YZr₄Si₃ (yttrium zirconium silicide) (space group Amm2, No. 38), spin polarization neglected
functional: r2SCAN meta-GGA
average volume per atom: 20.2 Å³/atom

Zr₂VAs₂ (zirconium vanadium arsenide) (space group P4/nmm, No. 129), (001)-oriented surface
functional: r2SCAN+rVV10
WF: 4.56 eV